chalcopyrite CuInTe₂ (temperature: 300, bands: hse06, carriers: holes, doping: 19) was studied in phonons at Γ and the response to a field (r2SCAN+rVV10), where its ε_s (AMSET input) equals 14.0 and its effective polar optical phonon energy ħω_po equals 20 meV.
Within r2SCAN+rVV10, HgIn₄Te₃ (P2/c) is found to have an incompressibility of 40 GPa.
Within r2SCAN+U, TiO (I4/mmm) is found to have a G of 70 GPa and a tensile modulus of 185 GPa.
ZrVO3 (R3c) was studied in r2SCAN+U, where its magnetic moment per atom equals 0.00 μ_B/atom.
Within r2SCAN, Sc₃ZnN(210) (Pm3̄m) is found to have a surface energy σ of 1.83 J m-2.
InSnAsSe (R3m) (temperature: 300, bands: hse06, carriers: electrons, doping: 19) was studied in r2SCAN's bands fitted to HSE06's (with spin-orbit coupling), where its E_g used (HSE06+SOC) equals 0.51 eV.
GaIrSe₃ (R3m) was studied in r2SCAN+D4, where its magnetic moment per atom equals 0.00 μ_B/atom.
Within r2SCAN, of the electrons alone, at long wavelengths, BiMgSiS4 (P4/nnc) is found to have a birefringence δ of 0.117 and a real part of the refractive index of 2.386.
TaNiRuB2 (Imm2) was studied in r2SCAN, where its G equals 170 GPa and its tensile modulus equals 431 GPa.
Within Boltzmann equation in the hybrid HSE06+D3, GeS₂ (P4₂/nmc) (temperature: 300) is found to have a direction-averaged lattice thermal conductivity κ_lat at 300 K from the HSE06 phonon BTE of 25.08 W/m·K, a lattice contribution to the thermal conductivity at 300 K, minimized over direction (Boltzmann equation, HSE06 hybrid functional) of 1.53 W/m·K, a max/min LTC anisotropy at 300 K (DFT-HSE06 + BTE) of 24.05, an average phonon linewidth-to-frequency ratio at 300 K from the Boltzmann transport equation with HSE06 of 0.70 % and a coherence (tunnelling) conductivity normalised to total κ_L at 300 K (HSE06 + BTE) of 1.00 %.
1T-LiVS₂ was studied in r2SCAN, where its G equals 45 GPa and its tensile modulus equals 109 GPa.
alpha-GeTe(011̄5) was studied in r2SCAN+rVV10, where its surface energy σ equals 0.38 J m-2.
Within r2SCAN, the (10-11) surface of BeGaBO4 (R-3) is found to have an E_vac − E_VBM of 7.08 eV.
Within a thermal average over PBEsol's bands (fitted to HSE06's), cassiterite (SnO₂) is found to have a HSE06 conductivity effective mass of electrons of 0.234 m_0.
Within r2SCAN, AgUS₃ (R3̄) is found to have a magnetic moment per atom of 0.00 μ_B/atom.
Within HSE06+D3, AgAuInAlTe₄ (I4̄) is found to have a calculated direct gap E_g^dir of 1.22 eV, a density ρ of 6.54 g/cm^3 and a formation energy with respect to competing phases of 21 meV/atom.
ZnGaAlS4 (I-4) was studied in r2SCAN, where its formation energy equals -1.04 eV/atom.
Tl2AlTa2VO10 (Pna21) was studied in HSE06, where its calculated direct gap E_g^dir equals 3.58 eV and its calculated band gap including spin-orbit coupling equals 3.54 eV.
Within r2SCAN, PrScO3 (Pnma) is found to have a G of 88 GPa and a tensile modulus of 225 GPa.
Within r2SCAN, vaterite-type TmBO₃ (C2/c) (temperature: 300) is found to have a lattice thermal conductivity along [001] at 300 K obtained by solving the BTE with r2SCAN force constants of 5.95 W/m·K.
Within r2SCAN+rVV10, CsGaCl₃ (Fm3̄m) is found to have a density ρ of 3.64 g/cm^3, a formation energy with respect to competing phases of 88 meV/atom and an energy of cohesion of 3.27 eV/atom.
C₁₄H₂₄ (C2/m) was studied in HSE06+D3, where its calculated direct gap E_g^dir equals 3.90 eV, its density ρ equals 0.94 g/cm^3 and its formation energy with respect to competing phases equals 97 meV/atom.
The (211) surface of TaCr2 (Fd-3m) (no spin) was studied in LDA, where its surface energy σ equals 3.77 J m-2.
Within Boltzmann equation in r2SCAN+U, Fe₂Cr₂As₂O₉ (Pbam) (temperature: 300) is found to have a mean relative phonon linewidth at 300 K (r2SCAN+U) of 1.4 % and a κ_C/(κ_P + κ_C) at T = 300 K (r2SCAN+U phonon BTE) of 4.00 %.
Within SCAN, GeRu₃O₈ (Pmmm) is found to have a formation energy of -1.35 eV/atom.
Within HSE06, Ba₆SrYb₂Al₆O₁₈ (Pnnm) is found to have a calculated direct gap E_g^dir of 2.00 eV.
Within r2SCAN, BaNb₃VO₆ (P4mm) is found to have a volume per atom of 12.8 A^3/atom.
Within Boltzmann equation in r2SCAN, cubic Mg₃N₂ is found to have a wave-like tunneling fraction of the lattice thermal conductivity at 300 K from the Boltzmann transport equation with r2SCAN of 7.22 %, a ratio of maximum to minimum directional lattice thermal conductivity at 300 K from the Boltzmann transport equation with the r2SCAN functional of 1.00, a r2SCAN BTE phonon thermal conductivity κ_ph in the direction of poorest heat conduction at 300 K of 14.47 W/m·K, a mean ratio of phonon line width to phonon frequency at 300 K (DFT-BTE, r2SCAN) of 1.07 % and an average lattice thermal conductivity at 300 K (r2SCAN) of 14.5 W/m·K.
Within vdW-DF3-opt2, GeTe₃ (R3̄m) is found to have a magnetic moment per atom of 0.00 μ_B/atom.
Within r2SCAN, In₃O₃N (R3m) is found to have a magnetic moment per atom of 0.00 μ_B/atom.
Within r2SCAN+rVV10, wilkmanite (Ni3Se4) (C2/m) is found to have a degree of current spin polarization (negative when minority-spin dominated) of 38 %, a v_F (rms) of 4.21 10⁵ m/s, a smallest principal plasma frequency of 3.25 eV, a ρλ of 20.0 10⁻¹⁶ Ω m², a resistivity–mean free path product along the most favorable axis of 18.3 10⁻¹⁶ Ω m² and a highest ρλ among the transport axes of 21.1 10⁻¹⁶ Ω m².
ScSbS₃ (Pnma) was studied in r2SCAN, where its density ρ equals 3.69 g/cm^3, its formation energy with respect to competing phases equals 1 meV/atom and its energy of cohesion equals 4.34 eV/atom.